Simulation summary

compound; symmetry; system; method; remark; result
TiSe; P63/mmc; -; vdW-DF-C09; without LO-TO splitting; ω_max(Γ) 270 cm⁻¹
Sn2Cd2P2IBr; -; sheet; HSE06+D3(BJ); -; computed smallest direct gap 1.567 eV